Calculated properties

Within r²SCAN, interstitial silicon at the basal 90° Shockley partial with an carbon core in SiC (P6₃mc) (4H polytype, Burgers vector 1/3⟨1-100⟩, line along ⟨11-20⟩, glide plane (0001), core structure: glide set, with the single-period reconstruction, one defect per 12.3 Å of line) (remark: this method missed its lab check in Si; may include the metastable core's own relaxation) is found to have a defect–dislocation interaction energy at E_F = E_g/2 above the VBM, attraction counted as positive, charge 0 at the core and +2 in bulk of 6.44 eV, a segregation energy to the dislocation for charge state +1, sign chosen so that positive means attraction of 7.02 eV and a segregation energy to the dislocation for charge state 0, sign chosen so that positive means attraction of 7.44 eV.